DFT results

According to r2SCAN + T-matrix and Boltzmann transport, Sr_C in 3C-CSi (F-43m) (1×10²⁰ cm⁻³ of defects in the +4 charge state, neglecting phonon-carrier scattering) (remark: this method missed its lab check on dopants that give free carriers; rough, as an atom is too loosely held to be harmonic) has an avg. phonon-defect scattering rate (ΔM only, f = 2 THz) of 0.57 ns⁻¹, an avg. phonon-defect scattering rate (ΔM only, f = 3 THz) of 4.0 ns⁻¹, an avg. phonon-defect scattering rate (ΔM only, f = 4 THz) of 22 ns⁻¹, an avg. phonon-defect scattering rate (ΔM only, f = 6 THz) of 320 ns⁻¹, an avg. phonon-defect scattering rate (ΔM only, f = 8 THz) of 100 ns⁻¹ and an avg. phonon-defect scattering rate (ΔM only, f = 12 THz) of 66 ns⁻¹.